Calculated properties

Q: What does r²SCAN+rVV10 give for matlockite-type strontium fluoroiodide?
A: The calculated bandgap energy is 4.96 eV.

Task: estimate the r²SCAN result for lanthanum oxide (space group R-3).
Answer: enthalpy of formation -3.65 eV per atom
Measurements on La2O3 (hexagonal, P-3m1) find a formation enthalpy of -428.7 kcal/mol, or -3.718 eV/atom (298.15 K).

Task: estimate the r²SCAN result for a RhRu(102) slab (space group Pmma).
Answer: surface energy σ 2.72 J m-2

Task: estimate the r²SCAN result for Ti3CO2 (space group Fddd).
Answer: ΔE_F* (r2SCAN) -2.376 eV

Q: What does r²SCAN+rVV10 give for BeZn4S5 (space group I-4m2)?
A: The elongation of the Wulff shape is 1, the ECS flatness is 1.01, the fractional area of the dominant set of symmetry-equivalent faces on the Wulff polyhedron is 69 %, the Wulff-averaged surface energy is 0.688 J m-2, the E_f of a 5 nm nanoparticle is -0.904 eV per atom and the sphericity Ψ of the equilibrium particle shape is 0.90.

Task: estimate the r²SCAN result for In2IrCa (space group Cmcm).
Answer: mass density 8.57 g/cm^3, cohesive energy (E_coh) 4.06 eV per atom and Fermi-level density of states 0.486 per eV per atom

Task: estimate the HSE result for Cd2HgSe3 (space group Cc).
Answer: calculated bandgap energy 0.93 eV

Task: estimate the r²SCANh result for Mg15BeGe8Si8N32 (space group P1).
Answer: enthalpy of formation -1.00 eV per atom